CuAu-I ordered InGaAs2 in No. 115, (Si_In + Be_Ga) complex, alternating In and Ga (001) planes (real alloy largely random), charge state 0 / r2SCAN / Bader charge of As (one atom 1.3 Å from the defect's centre): -0.93 e / Bader charge of As (one atom 3.1 Å from the defect's centre, the lower in value of 2 sorts there): -0.94 e / Bader charge of As (one atom 3.1 Å from the defect's centre, the higher in value of 2 sorts there): -0.75 e / Bader charge of As (one atom 3.2 Å from the defect's centre, the lower in value of 2 sorts there): -0.94 e / Bader charge of As (one atom 3.2 Å from the defect's centre, the higher in value of 2 sorts there): -0.75 e / Bader charge of Ga (mean over 2 atoms 3.5 Å from the defect's centre): 0.67 e
GaAs, Tc at the Ga position, in the q = 0 charge state / r2SCAN / Bader charge of As (mean over 4 atoms 2.4 Å from the defect's centre): -0.55 e / Bader charge of Ga (mean over 11 atoms 4.0 Å from the defect's centre): 0.65 e
CoSi2 in Fm-3m, cleavage through a sheet of As on Si sites in the (111) plane, fluorite-type structure, 2.05 As per nm² or 1 per 4 primitive cells of the plane, neutral cell, cut between atomic planes 1.53 Å apart, with Si outermost on both sides, with As on the relaxed surface after cleaving / r2SCAN / Bader charge of As: -0.15 e / shortest As-Co distance: 2.33 Å / height of As above the outermost host atom: 0.28 Å
zinc-blende AlAs in F-43m, Be on Al's site next to a vacancy of As, charge +2 / r2SCAN / Bader charge of As (mean over 3 atoms 2.8 Å from the defect's centre): -2.04 e / Bader charge of Al (mean over 3 atoms 3.8 Å from the defect's centre): 1.89 e / Bader charge of Al (mean over 6 atoms 4.1 Å from the defect's centre): 2.00 e / Bader charge of As (mean over 2 atoms 4.3 Å from the defect's centre): -1.98 e / Bader charge of Al (mean over 3 atoms 4.8 Å from the defect's centre): 1.99 e / Bader charge of As (mean over 3 atoms 5.4 Å from the defect's centre): -1.99 e